Calculated properties

| compound | symmetry | case | functional | result |
|---|---|---|---|---|
| ordered Ge0.5Si2.5N4 | I-4 | +1% equibiaxial strain in (110) | PET-OMAD-S+D3(BJ) (machine-learned potential) | total energy per atom referenced to zero strain 3.160 meV/atom; ⟨σ∥⟩ (tension positive) 5.142 GPa |
| tin lead silicide (Sn2Pb3Si3) | R3m | -2% equibiaxial strain in (0001) | DFT-PBEsol | total energy per atom referenced to zero strain 7.408 meV/atom; ⟨σ∥⟩ (tension positive) -1.888 GPa |
| Fe5Co3B4 | Cm | -2.4% biaxial strain in the (010) plane, other dimensions held | MACE-MPA-0 (machine-learned potential) | total energy per atom referenced to zero strain 19.46 meV/atom; ⟨σ∥⟩ (tension positive) -15.35 GPa |
| GeSc2SeTe3 | Imm2 | +1.6% [010] uniaxial strain, lateral dimensions fixed | DFT-PBE | total energy per atom referenced to zero strain 2.480 meV/atom; uniaxial stress σ (positive in tension) 1.699 GPa |
| wurtzite silicon carbide | - | -0.75% uniaxial deformation along [11-20] | Tersoff (force field) | total energy per atom referenced to zero strain 0.827 meV/atom; uniaxial stress σ (positive in tension) -3.412 GPa |
| MnAs2O6 | P-31m | -2.4% [11-20] uniaxial strain, lateral dimensions fixed | SevenNet-0 (machine-learned potential) | total energy per atom referenced to zero strain 5.770 meV/atom; uniaxial stress σ (positive in tension) -7.182 GPa |
| HgZn4Se4Te | Imm2 | (001) in-plane biaxial strain of +2.4%, no out-of-plane cell relaxation | DFT-PBE | total energy per atom referenced to zero strain 9.292 meV/atom; ⟨σ∥⟩ (tension positive) 2.378 GPa |
| ZrNBr | Pmmn | -0.8% biaxial strain in the (001) plane | MACE-MPA-0+D3(BJ) (machine-learned potential) | total energy per atom referenced to zero strain 1.433 meV/atom; ⟨σ∥⟩ (tension positive) -1.372 GPa |
| SbBN2 | R3m | -0.8% equibiaxial strain in (0001) | PET-OMAD-S (machine-learned potential) | total energy per atom referenced to zero strain 2.327 meV/atom; ⟨σ∥⟩ (tension positive) -4.427 GPa |
| ordered SnS0.75Se0.25 | Cmmm | +2.25% equibiaxial strain in (001) | DFT (LDA) | total energy per atom referenced to zero strain 8.550 meV/atom; ⟨σ∥⟩ (tension positive) 2.487 GPa |
| Ni3Al5 intermetallic | P4/mmm | (001) in-plane biaxial strain of +2%, no out-of-plane cell relaxation | PET-MAD-S 1.6 (machine-learned potential) | total energy per atom referenced to zero strain 8.086 meV/atom; ⟨σ∥⟩ (tension positive) 4.848 GPa |
| sodium iron nitride (NaFeN) | P63mc | +0.5% equibiaxial strain in (10-10) | DFT-PBEsol | total energy per atom referenced to zero strain 0.344 meV/atom; ⟨σ∥⟩ (tension positive) 0.818 GPa |
| indium gallium aluminum nitride (In2GaAlN4) | P3m1 | +1% equibiaxial strain in (0001) | PET-MAD-S 1.6 (machine-learned potential) | total energy per atom referenced to zero strain 2.615 meV/atom; ⟨σ∥⟩ (tension positive) 3.127 GPa |
| anti-K2NiF4-type Ca4P2O | - | +0.75% equibiaxial strain in (110) | PET-OMAD-S (machine-learned potential) | total energy per atom referenced to zero strain 1.001 meV/atom; ⟨σ∥⟩ (tension positive) 0.989 GPa |
| tungsten niobium sulfide (W3NbS8) | P-6m2 | +1.5% equibiaxial strain in (0001) | PBE+D3(BJ) | total energy per atom referenced to zero strain 6.596 meV/atom; ⟨σ∥⟩ (tension positive) 4.066 GPa |
| PbCdSeTe | R3m | -1.5% biaxial strain in the (0001) plane, other dimensions held | RPBE | total energy per atom referenced to zero strain 4.262 meV/atom; ⟨σ∥⟩ (tension positive) -1.514 GPa |